According to DFT (PBEsol), a rock-salt MgO supercell with 2 of its 16 Mg atoms replaced by Be (one quasi-random cell, (111) film clamped to the lattice of VN, space group P1, pseudocubic axes a ≤ b ≤ c) (remark: not checked against measurements; includes local shifts around the defects) has a mean polar off-centring of magnesium along the a axis of 0.023 angstrom, a b component of the average Mg polar displacement of 0.022 angstrom, a mean polar displacement Δ_Mg along c of 0.007 angstrom and an ionic polarization calculated from formal charges of 16.1 μC/cm². According to DFT-LDA, a rock-salt MgO supercell with 1 of its 16 Mg atoms replaced by Be ((111) film clamped to the lattice of VN, space group Cm, pseudocubic axes a ≤ b ≤ c) (remark: not checked against measurements; includes local shifts around the defects) has a mean polar off-centring of magnesium along the a axis of 0.013 angstrom, a b component of the average Mg polar displacement of 0.013 angstrom, a mean polar displacement Δ_Mg along c of 0.013 angstrom and an ionic polarization calculated from formal charges of 9.3 μC/cm². According to DFT (PBEsol), a rock-salt MgO supercell with 8 of its 16 Mg atoms replaced by Be (one quasi-random cell, stress-free, space group P1, pseudocubic axes a ≤ b ≤ c) (remark: not checked against measurements; the rock-salt cell is probably only metastable; includes local shifts around the defects) has a mean polar off-centring of magnesium along the a axis of 0.001 angstrom, a b component of the average Mg polar displacement of 0.036 angstrom, a mean polar displacement Δ_Mg along c of 0.094 angstrom and an ionic polarization calculated from formal charges of 69.7 μC/cm². At the DFT (PBEsol) level, a rock-salt MgO supercell with 4 of its 16 Mg atoms replaced by Be (one quasi-random cell, (111) film at 0% biaxial strain, space group P1, pseudocubic axes a ≤ b ≤ c) (remark: not checked against measurements; for one orientation of the dopants; includes local shifts around the defects) shows a mean polar off-centring of magnesium along the a axis of 0.046 angstrom, a b component of the average Mg polar displacement of 0.051 angstrom, a mean polar displacement Δ_Mg along c of 0.074 angstrom and an ionic polarization calculated from formal charges of 50.6 μC/cm². According to r2SCAN+rVV10, rock-salt MgO with 6 Be for Mg in 16 formula units (one quasi-random cell, stress-free, space group P1, pseudocubic axes a ≤ b ≤ c) (remark: not checked against measurements; the rock-salt cell is probably only metastable; the rock-salt cell is far from its ideal form; includes local shifts around the defects) has a mean polar off-centring of magnesium along the a axis of 0.046 angstrom, a b component of the average Mg polar displacement of 0.069 angstrom, a mean polar displacement Δ_Mg along c of 0.012 angstrom and an ionic polarization calculated from formal charges of 36.1 μC/cm². According to r2SCAN+rVV10, rock-salt MgO with 2 Be for Mg in 16 formula units (one quasi-random cell, (111) film at +1% biaxial strain, space group P1, pseudocubic axes a ≤ b ≤ c) (remark: not checked against measurements; includes local shifts around the defects) has a mean polar off-centring of magnesium along the a axis of 0.027 angstrom, a b component of the average Mg polar displacement of 0.028 angstrom, a mean polar displacement Δ_Mg along c of 0.014 angstrom and an ionic polarization calculated from formal charges of 20.4 μC/cm². At the DFT (PBEsol) level, a rock-salt MgO supercell with 1 of its 16 Mg atoms replaced by Be ((111) film at -2% biaxial strain, space group Cm, pseudocubic axes a ≤ b ≤ c) (remark: not checked against measurements; includes local shifts around the defects) shows a mean polar off-centring of magnesium along the a axis of 0.015 angstrom, a b component of the average Mg polar displacement of 0.015 angstrom, a mean polar displacement Δ_Mg along c of 0.015 angstrom and an ionic polarization calculated from formal charges of 10.1 μC/cm².